DFT results

CH<sub>3</sub>CH<sub>2</sub>I* → CH<sub>3</sub>CHI* + H* step on an Ru(0001) slab with 3.1 Me-amd per nm² already adsorbed, 1.59 nm² cell, Me-amd: N,N'-dimethylacetamidinate / rev-vdW-DF2 (remark: this method missed its lab check on clean surfaces' barriers; the barrier may be too high, as the path starts above the reactants' lowest state; the clean surface's cell may differ in width; the clean surface's value is doubtful; further bonds break past the saddle) / energy of the transition state less that on the clean surface, both relative to the gas 2.44 eV